DFT results

crystal; symmetry; case; functional; remark; result
wurtzite AlN with B on 8.33% of the cation sites, with the dopants filling adjacent basal planes in turn; -; stress-free, Al44B4N48 cell; DFT (r2SCAN); not checked against measurements; "lattice constant a 3.075 Å; lattice constant c 4.909 Å"
α-quartz silica; -; defect pair of Al substituting for Si and an interstitial H atom, charge +1, spin 1/2, about C1 symmetry, nucleus: H with 1 O at 0.98 Å, part of the defect, 3.33 Å from the atom with the most spin; DD-PBE0 on HSE06 geometries; HSE06, which gave the structure, may spread the hole too far; "isotropic ¹H hyperfine coupling a 0.08 MHz; axial ¹H hyperfine coupling b (A∥ = a + 2b) 1.62 MHz; net spin on the atom (in its Voronoi cell) -0.001 electrons"
Pca2₁ ZrO2 with Sr on 3.12% and Mo on 3.12% of the cation sites; -; zero external stress, one Zr30SrMoO64 SQS supercell, one domain, index 1 for the long axis and 3 for the polar axis, pointing along P relative to fluorite; DFT (r2SCAN); not checked against measurements; "piezoelectric constant e33 -2.29 C/m²; piezoelectric constant e31 -3.77 C/m²; piezoelectric constant e32 -2.65 C/m²; piezoelectric constant e15 -0.49 C/m²; piezoelectric constant e24 0.75 C/m²"
InGaZnO4; P2/m; vacancy of O, with its cations ordered, on the O site with 3 In + 1 Zn neighbours at a mean 2.12 Å, net spin 0 μB at charge +2 and 1 μB at charge +1, in a metastable form at charge +2; DFT (r2SCAN); "one charge is never the lowest (negative U); such energies were too low in their lab check"; "vertical photoionization energy (electron release from charge +1) 1.11 eV; vertical emission energy if radiative (hole capture at charge +1) 0.68 eV"
AuCu3-type lanthanum tristannide; -; -; r²SCAN + Boltzmann transport; "this method missed its lab check; the lattice has imaginary phonons at 295 K in one or more functionals"; "phonon-limited resistivity at 295 K 26.8 μΩ cm; phonon-limited resistivity at 373 K 33.7 μΩ cm; phonon-limited resistivity at 673 K 59.1 μΩ cm"
amorphous indium-gallium oxide (1:1 In:Ga); -; "In atom (neighbours O at 2.04, 2.07 and 2.20 Å; nearest metal Ga at 3.03 Å; 1.58 Å from the defect) with the most spin in its sphere at an O vacancy holding one H (charge 0; as H on metal; the missing O was bonded to 1 In and 2 Ga; nearest metals In at 1.6 Å, Ga at 2.0 Å, Ga at 2.7 Å, Ga at 3.5 Å and In at 3.7 Å)"; LAK on r²SCAN geometries; "not checked against measurements; a learned potential made the glass; the isotropic part lacks core polarization; this form is never the stable one in HSE06"; "isotropic ¹¹⁵In hyperfine coupling 5083 MHz; principal ¹¹⁵In hyperfine value (smallest in size) 4965 MHz; principal ¹¹⁵In hyperfine value (middle in size) 4968 MHz; principal ¹¹⁵In hyperfine value (largest in size) 5316 MHz"
fluorinated α-Al2O3(0001) (15.3 bridging F/nm²) after adsorption of 1.5 HF/nm²; -; reaction HF(g) → HF(surface, split or whole), 1.37 nm² surface cell; r²SCAN+rVV10; "not checked against measurements; a rebuilt layer, which a real surface needn't reach"; "mean reaction energy (from zero up to this coverage) -0.56 eV; mean reaction energy (from 0.7 per nm² up to this coverage) -0.95 eV"
thermal ALD of WSi2 on Si-terminated tetragonal WSi2(112) from WF6, then SiH4; -; doses: 10 Pa for 2 s then 100 Pa for 10 s, with 5 s purges; a mean-field microkinetic model on RPBE//rev-vdW-DF2 (worse than guessing on published processes); "this model missed its lab check; some by-products' volatility is assumed; saturation is unsure, as dense layers rebuild the surface; self-limited growth, off the film's composition"; "net Si growth per cycle (400 °C) 0.00 atoms/nm²; net W growth per cycle (400 °C) 0.15 atoms/nm²"
AuAl; P21/m; Al vacancy, cell with β = 92°; RPBE + transition-state theory with r²SCAN vibrations; the same calculation in r2SCAN missed its lab check on diffusion in compounds; log10 of the defect's own diffusion coefficient in cm²/s at 300 °C (along b) -7.3
H-terminated Si(001)-(2×1) under −3.0% in-plane strain; -; "reaction SiH4(g) + H* → SiH3* + H2(g) (exchange with a surface group; the molecule's Si atom gives one of its own H atoms to the leaving group, and takes the surface's) at a surface Si atom, 2.22 nm² surface cell"; transition-state theory on rev-vdW-DF2//r²SCAN+rVV10; not checked against measurements; "log10 of the rate of crossing the barrier in s⁻¹ (from the gas at 1 Torr, per free site, 400 °C) -10.2; log10 of the rate of crossing the barrier in s⁻¹ (from the gas at 1 Torr, per free site, 600 °C) -6.5; log10 of the rate of crossing the barrier in s⁻¹ (from the gas at 1 Torr, per free site, 800 °C) -4.1; log10 of the rate of crossing the barrier in s⁻¹ (from the gas at 1 Torr, per free site, 1000 °C) -2.4"
non-crystalline In–Ga–Zn oxide with [In]:[Ga]:[Zn] = 2:1:1; -; "O atom (bonded to 4 In; 3.86 Å from the defect) at an O vacancy holding two H (charge +2; as one H on metal and a hydroxyl; the missing O was bonded to 1 In, 1 Ga and 1 Zn; nearest metals Ga at 1.8 Å, Zn at 2.1 Å, In at 2.1 Å, Ga at 3.0 Å and Zn at 3.6 Å)"; HSE06 on r²SCAN geometries; "such values missed their lab check; a learned potential made the glass; includes a lasting rearrangement of the glass"; quadrupole coupling C_Q of ¹⁷O -2.60 MHz
tetragonal (P42/nmc) ZrO2 with Ge on 6.25% of the cation sites; -; clamped to the polar phase's (001) plane at -3% biaxial strain, in its own lowest orientation, one quasi-random Zr30Ge2O64 cell; DFT (LDA); the same calculation in r2SCAN+rVV10 missed its lab check; "mean static permittivity (at fixed strain) 33.9; static permittivity normal to the film (at fixed strain, with its fourfold axis along the film's normal) 19.5; lowest principal static permittivity (at fixed strain) 19.5; middle principal static permittivity (at fixed strain) 36.9; highest principal static permittivity (at fixed strain) 45.3"